First-principles data

PBEsol gives Ge2O8SiSn (#71) a maximum first-shell bond length around tin of 2.030 Å.
PBEsol gives HfO8Sn3 (#47) ((010) plane strained biaxially by +3%) a maximum first-shell bond length around tin of 2.145 Å and an εzz (z normal to the (010) plane) of -1.202 %.
PBEsol gives GeHf2O8Sn (#71) a maximum first-shell bond length around tin of 2.101 Å.
LDA predicts that Cu2S3Sn (#9) (uniaxial strain ε = -0.8% along [010]) has a maximum first-shell bond length around tin of 2.496 Å and a mean lateral strain ε_lat of 0.266 %.